DFT results

Hf$_5$In (P-62m), (10-10) slab, film thickness 18.8 Å; HSE12; work function: 3.1 eV
Sc$_2$HfIr$_9$ (P4/mmm), neutral scandium vacancy, pure-element reservoirs, 24-atom supercell; DFT-PBEsol; energy of formation: 5.1 eV
Ag$_2$SiSSe$_2$ (Cmc2$_1$); DFT-PBEsol; CBM effective mass: 0.14 m_e
Ca$_3$Ga$_5$ (P2$_1$/m), germanium substitutional on gallium (site 1 of 3), 1-in-20 replacement; WC; mean density of states in a window of roughly ±0.4 eV centred on E$_F$: 0.321 states/eV per atom